Crystal & Space group & Functional & Result \\
\hline
monoclinic Fr$_{2}$NaVF$_{6}$ & C2/m & r²SCAN+U & mean Bader basin volume (Fr) 36.3 Å³; mean Bader basin volume (Na) 8.2 Å³; mean Bader basin volume (V) 7.7 Å³; mean Bader basin volume (F) 15.2 Å³ \\
monoclinic K$_{3}$Ca(PO$_{4}$)$_{2}$ & C2/m & r2SCAN & calculated band gap 0.8 eV \\
cubic Ba$_{4}$SrB$_{3}$N$_{6}$ & Im$\bar{3}$m & r2SCAN & mean Bader basin volume (Ba) 26.0 Å³; mean Bader basin volume (Sr) 16.0 Å³; mean Bader basin volume (B) 4.1 Å³; mean Bader basin volume (N) 20.6 Å³ \\
CaSnO3 & R-3c & r²SCAN shifted to the HSE06 gap & refractive index at 589 nm (across c) 1.96; refractive index at 589 nm (along c) 1.92 \\
triclinic NaMnAm$_{3}$Ti$_{3}$O$_{12}$ & P1 & r²SCAN+U & volume 12 Å³/atom \\
orthorhombic ScCdSn & Cmmm & r2SCAN & permittivity at 633 nm (ε1) -4.7; permittivity at 633 nm (ε2) 26 \\
tetragonal MnNi$_{12}$Zn$_{3}$ & P4/mmm & r2SCAN & energy of formation -0.1 eV/atom \\
monoclinic K$_{2}$Co(SeO$_{3}$)$_{2}$ & C2/m & r²SCAN+U & gap slope with pressure -3.6 meV/GPa; calculated gap slope with log volume 0.21 eV; calculated least direct gap slope with log volume 0.21 eV; log moment slope with log volume -0.01; hydrostatic bulk modulus 58.1 GPa \\